Calculated properties

Within r2SCAN meta-GGA, V_O + N near the interface of a-Al$_2$O$_3$ on a-InGaZnO$_4$ (at a depth of 0.6 Å in amorphous Al$_2$O$_3$ from interface 1) (remark: one site in one model; a metastable level in HSE06; the glass itself may hold the carrier; the same calculation in HSE06 missed its lab check) is found to have a thermodynamic transition level ε(0/-1) relative to the valence band maximum of amorphous InGaZnO$_4$ of 0.89 eV.

O vacancy with added N near the amorphous SiO$_2$/amorphous InGaZnO$_4$ interface (model 2) (at a depth of 1.7 Å in amorphous SiO$_2$ from interface 1) was studied in HISS (remark: one site in one model; one charge is only metastable; includes a wider rearrangement of the stack; the same calculation in HSE06 missed its lab check), where its thermodynamic transition level ε(+3/+2) relative to the valence band maximum of amorphous InGaZnO$_4$ equals -0.04 eV.